Calculated properties

Compound, Space group, Case, Functional, Remark, Result
TiRhP, "F-43m, no. 216", -, GGA-PBEsol, -, lowest optical phonon frequency at Γ (imaginary shown as negative) 281.3 cm-1; one-third of the trace of the high-frequency dielectric tensor 17.51; isotropic average of the lattice thermal conductivity tensor at 300 K 34.81 W m⁻¹ K⁻¹; Tr(κ_L)/3 at 300 K with zero isotopic mass variance 35.56 W m⁻¹ K⁻¹; polarization-averaged long-wavelength refractive index 4.185; Δn (n_e − n_o) 0.000
Hg7S2Se3Te2, "R3m, no. 160", -, PET-OMAD-S (machine-learned potential), -, cell volume per atom 29.4 Å^3/atom
Mg2AgAlSe4, "I-42m, no. 121", +0.8% biaxial strain parallel to (001), LDA, -, cell volume per atom 24.4 Å^3/atom
Au2CuZn, "P4/mmm, no. 123", -, GGA-PBEsol, -, DOS near E_F (about ±0.2 eV) 0.278 states/eV per atom; elastic stiffness c11 160.8 GPa; elastic stiffness c12 154.9 GPa; elastic stiffness c13 157.4 GPa; elastic stiffness c33 153.0 GPa; elastic stiffness c44 68.85 GPa
Cs5AgI4, "I4/mmm, no. 139", -, PET-MAD-S 1.6 (machine-learned potential), -, incompressibility 8 GPa
NiPtBr6, "R-3, no. 148", -, SOGGA, not the ground state, formation enthalpy -0.39 eV/atom
Sr3BPO3, "P63/mmc, no. 194", -, optB86b-vdW, doubtful: it includes the strain energy of another functional's geometry, formation enthalpy -2.51 eV/atom
Ca5Mg, P-6m2, -, PET-OMAD-S (machine-learned potential), -, cell volume per atom 37.7 Å^3/atom
ZrAuAl, "P63/mmc, no. 194", -, GGA-PBEsol, -, incompressibility 132 GPa
MgBi2O6, C2/m, -, GGA-PBEsol, -, lowest optical phonon frequency at Γ (imaginary shown as negative) -114.4 cm-1
Ti4Fe, "I4/m, no. 87", at 6 GPa, GGA-PBEsol, without LO-TO splitting, highest-frequency Γ mode without LO–TO splitting 302 cm-1
Sn2Ge2SeTe3, R3m, -, LDA, doubtful: it includes the strain energy of another functional's geometry, formation enthalpy -0.23 eV/atom